Crystal; Space group; Theory; Shear modulus μ [GPa]; Elastic modulus (E) [GPa]; Lateral contraction ratio ν; Density ρ [g/cm³]; Bulk modulus −V(∂P/∂V) [GPa]; Universal elastic anisotropy (A_U)
BaMgZnV2O8; Iba2; DFT-r2SCAN; 48.4; 124; 0.28; 4.65; 95.4; 0.24
MnNi15Al4; P4/mmm; DFT-r2SCAN; 101; 258; 0.28; 7.87; 198; 1.3
Y3Mg7; C2/m; DFT-r2SCAN; 22.5; 57.1; 0.27; 2.83; 41.6; 3.8
Cu2SiSeS2; Imm2; DFT-r2SCAN; 36.1; 94.5; 0.31; 4.46; 81.8; 0.72
ZnSb2F12; P-1; r²SCAN+rVV10; 19.6; 48.0; 0.22; 4.67; 27.9; 0.40
Ba2Cu2FeF12; P-1; r²SCAN+U; 28.7; 75.0; 0.31; 5.04; 64.1; 0.45
Ti4GaSn; C2/m; DFT-r2SCAN; 71.1; 179; 0.26; 6.12; 125; 1.1
ScTi2GaC; P4/mmm; DFT-r2SCAN; 106; 255; 0.20; 4.82; 141; 0.20